First-principles data

When the reaction N-H* + Ti(C5Me5)(OMe)3 → N-Ti(C5Me5)(OMe)2* + MeOH (first ligand exchange) on (0001) surface of β-Si₃N₄ covered with NH₂ (6.0 nm⁻²) and NH (6.0 nm⁻²) (calculated in a cell of 1.50 square nanometers) is calculated with transition-state theory on HSE06-D3(BJ)//r²SCAN+rVV10 (remark: r2SCAN+rVV10 missed its lab check on barriers), the log_10 k(100 °C) for barrier crossing by the adsorbed reactant (k in s⁻¹) is -6.2, the log_10 k(200 °C) for barrier crossing by the adsorbed reactant (k in s⁻¹) is -2.5, the log_10 k(300 °C) for barrier crossing by the adsorbed reactant (k in s⁻¹) is 0.0 and the log_10 k(400 °C) for barrier crossing by the adsorbed reactant (k in s⁻¹) is 1.7.

We ran r²SCAN molecular dynamics on the recoil ejection of HfCl from the surface of amorphous HfO2 with 6.7 OH per nm², then modified (OH replaced by Cl: 3.3 per nm²) (kick along the outward normal to the group HfCl as a whole with ligands that it shared with its neighbours, which has 5 Hf-O, 1 Hf-Cl and 1 Cl-Hf bonds to the surface and whose Hf lies 3.39 Å below the highest atom, 1.19 nm² cell at 0 K, one trajectory after a recoil of 14.33 eV, the departing fragment being the kicked atoms with any ligands that hung on them, less any that have broken away) (remark: may be off, as the trajectory didn't conserve energy well; a learned potential made the glass) and found that its local magnetic moment of the ejected fragment (atomic spheres) at 14.8 fs is 0.00 μB, its local magnetic moment of the ejected fragment (atomic spheres) at 31.3 fs is 0.00 μB, its local magnetic moment of the ejected fragment (atomic spheres) at 52.3 fs is 0.00 μB, its local magnetic moment of the ejected fragment (atomic spheres) at 77.8 fs is 0.00 μB, its local magnetic moment of the ejected fragment (atomic spheres) at 107.8 fs is 0.00 μB and its local magnetic moment of the ejected fragment (atomic spheres) at 140.8 fs is 0.00 μB.